Q: What does r2SCAN give for sodium (Im-3m, #229)?
A: The density of states within about 0.4 eV of the Fermi level is 0.471 states/eV per atom.

Q: What does r2SCAN give for Ag substituting for Rh (5-fold site) in La2MnRh3Sb4 (C222) (1 in 9)?
A: The density of states within about 0.4 eV of the Fermi level is 0.426 states/eV per atom, the spin polarisation near the Fermi level is -1.11 %, the net spin moment of the cell is 12.16 μB and the largest spin moment on one atom is 4.062 μB.

Q: What does r2SCAN+rVV10 give for IrCo5Ni (I4mm)?
A: The density of states within about 0.4 eV of the Fermi level is 0.928 states/eV per atom, the spin polarisation near the Fermi level is -53.09 % and the largest spin moment on one atom is 2.006 μB.

Q: What does HSE06 give for Hf replacing Sc (Hf$_\text{Sc}$) (site 2 of 3) in Sc$_{5}$Ir$_{3}$ (P-1, #2) (1/20 substitution)?
A: The density of states within about 0.4 eV of the Fermi level is 0.501 states/eV per atom.